DFT results

| Formula | Case | Theory | Mean in-plane Young's modulus of the sheet [N/m] |
|---|---|---|---|
| PbSb2Te4 | sheet | PET-OMat-S (machine-learned potential) | 55.03 |
| AsB | sheet | r2SCAN+D3(BJ) | 126.1 |